Simulation summary

Crystal & Symmetry & Method & Result & observed \\
\hline
monoclinic Ba4Bi5Sn2 & P2/m & DFT-r2SCAN & density 7.21 g/cm³; energy above competing phases 39 meV/atom; cohesive energy 3.17 eV/atom; states at Fermi level 0.45 per eV per atom & - \\
cubic O2Sn & Fd-3m & DFT-r2SCAN & density 2.91 g/cm³; cohesive energy 4.30 eV/atom & O2Sn (cassiterite, P42/mnm): density 6.95 g/cm³ (single crystal); O2Sn (rutile, P42/mnm): cohesive energy 4.77 eV per atom \\
orthorhombic GeLi2Te4Tl2 & Ibam & DFT-HSE06 & calculated least direct gap 1.29 eV & - \\
hexagonal MnSn4Ti & P6_222 & DFT-r2SCAN & magnetic moment 0.50 μB/atom & - \\
La2Mg3Al & R-3m & DFT-r2SCAN & phonon-limited resistivity at 300 K along the best direction in r2SCAN, with any correction for spin-orbit coupling 26.42 μΩ cm & - \\
tetragonal BCu2InSe4(102) slab & I-42m & DFT-r2SCAN & surface energy 0.33 J/m2 & - \\
triclinic Fe2Mn13(001) slab & P-1 & DFT-r2SCAN & surface energy 1.58 J/m2 & - \\
Sr2GdRuO6 & P21/c & DFT-r2SCAN & bulk modulus 146 GPa & - \\
tetragonal Ag2CuS4Sb & I-42m & DFT-r2SCAN & free path beyond which half of the heat is carried at 300 K by the Boltzmann equation in r2SCAN 5.9 nm; share of the heat-carrying phonons' scattering that is by four-phonon collisions at 300 K by the Boltzmann equation in r2SCAN 32.0 % & - \\
orthorhombic AlCrMgS4 & Imma & DFT-HSE06 & calculated band gap 2.79 eV & - \\
orthorhombic Ag5Mg6Tl & Cmmm & DFT-r2SCAN & volume 18.8 Å³/atom & - \\
Ga2BiP & I-42d & DFT-r2SCAN & formation energy -0.21 eV/atom & - \\